## RhH(PF3)2···SiH3SiH2Cl product complex formed by gas-phase ligand exchange between RhCl(PF3)2 and Si2H6, singlet spin state
ωB97X-D3(BJ) results
Rh-H Mayer bond order (shorter additional bond between the two reactants): 0.42
Rh-H distance (longer additional bond between the two reactants): 1.76 Å
Rh-H Mayer bond order (longer additional bond between the two reactants): 0.38
total Hirshfeld charge on the first reactant's atoms: 0.01 e